First-principles data

| Formula | Symmetry | System | Theory | Remark | Result |
|---|---|---|---|---|---|
| Cd4TeS3 | Pm-3m | - | PBEsol | doubtful: the cell and its end members may not have kept one structure | mixing enthalpy with respect to Fm-3m CdTe and Fm-3m CdS 79.33 meV per atom |
| rhombohedral Al4C3 | R-3m | (10-11) surface, 11.5 Å film | PBE | - | electron affinity χ 2.78 eV |